Calculated properties

Zr2O, (010) film, about 8 Å thick
functional: r2SCAN meta-GGA
work function Φ: 3.80 eV

Ti-Rh-Co compound Ti₄RhCo (P4/mmm), (110) surface, 8.5 Å film
functional: r2SCAN meta-GGA
work function Φ: 4.16 eV

Co-Ni-Cu compound CoNi₃Cu₂, thin (0001)-oriented layer, about 12 Å thick, with Ru for the outermost Ni
functional: DFT (PBEsol)
work function Φ: 5.58 eV

NbW, (010) film, about 11 Å thick ({100} on the underlying cubic axes), with Ta for the outermost W
functional: r2SCAN meta-GGA
work function Φ: 3.94 eV

Ta-Nb-W compound TaNb₂W₃ (P4/mmm), (110) surface, 4.5 Å film
functional: optPBE-vdW
work function Φ: 4.64 eV

zirconium tantalum tungsten carbide (ZrTa₂WC₄) (R3m), (112̄0) surface, 6.3 Å film
functional: HSE03
work function Φ: 3.87 eV

strontium zinc germanide (SrZn₂Ge₂) (P4/nmm), (100) surface, 8.7 Å film
functional: DFT-LDA
work function Φ: 4.01 eV

zirconium rhodium germanide (ZrRhGe) (Pnma), (010) surface, 8.0 Å film
functional: r2SCAN meta-GGA
work function Φ: 4.31 eV

chromium nitride (Cr₄N) (Fdd2), (010) surface, 4.6 Å film
functional: DFT (PBEsol)
remark: doubtful
work function Φ: 3.87 eV

W-Mo-Ru compound WMo₂Ru₃ (P6̄m2), (112̄0) surface, 4.1 Å film
functional: r2SCAN meta-GGA
work function Φ: 4.04 eV

CaPd2Sn, (100) film, about 8 Å thick (on the ordered crystal's own axes), with Ge for the outermost Sn
functional: HISS
work function Φ: 3.13 eV

barium gold arsenide (BaAu₄As₂), thin (100)-oriented layer, about 12 Å thick (on the ordered crystal's own axes)
functional: BEEF-vdW
work function Φ: 3.91 eV

barium indium germanide (BaIn₄Ge₂) (P4₂/mnm), (001) surface, 11.2 Å film
functional: optB88-vdW
work function Φ: 3.62 eV

LaY2Sc2, (101) film, about 12 Å thick (on the ordered crystal's own axes), with Hf for the outermost Sc
functional: r2SCAN meta-GGA
work function Φ: 3.00 eV

Hf-Ag compound HfAg₃ (P4/nmm), (100) surface, 8.0 Å film
functional: SG4
work function Φ: 3.66 eV

hafnium selenide (HfSe₃), neutral Se vacancy (4-fold site) in a sheet, 32-atom cell
functional: r2SCAN meta-GGA
remark: doubtful
work function Φ: 5.50 eV